DFT results

crystal, space group, theory, result
InAuZr4N2, "P-6m2, no. 187", DFT (r2SCAN), E_f -1.22 eV atom⁻¹
VKS2, "C2/c, no. 15", r²SCAN+rVV10, E_f -1.28 eV atom⁻¹
AuAgCuMg, "P4/nmm, no. 129", DFT (r2SCAN), E_f -0.24 eV atom⁻¹
TaTe4, P4/mcc, r²SCAN+rVV10, unscreened free-electron (Drude) plasma energy 2.43 eV; minimum unscreened plasma energy over polarizations 2.01 eV; lowest volume plasmon energy Ep 0.90 eV; photon-energy span of the clear window above the plasmon 0.00 eV; solar absorptance of an opaque sample 56 %; luminous transmittance of a 10 nm thick film 26 %